First-principles data

Zr2ScO3 (space group P-62m, No. 189) by r2SCAN -> G-modulus 115 GPa, modulus of elasticity 288 GPa